Computed values

| formula | space group | case | functional | result |
|---|---|---|---|---|
| Mn2PtIn3 | P4/mmm | - | SOGGA | volume 17 Å3/atom |
| AgF3Li2 | P-3m1, #164 | pressurized to 4.5 GPa | PBEsol | volume 9 Å3/atom |
| AlCo2Cu2PbTi2 | P-4m2, #115 | - | SevenNet-l3i5 (machine-learned potential) | lowest optical phonon frequency at Γ (imaginary shown as negative) 30.50 cm-1 |
| Cu2HgGeS4 | Pmn21 | at 12 GPa | r2SCAN-L | strong optical absorption onset E_onset at 10 μm⁻¹ 2.313 eV; reflectivity at 589 nm 28.83 %; n at 589 nm 3.281; k (589 nm) 0.340; n at 193 nm 2.259; k (193 nm) 1.569 |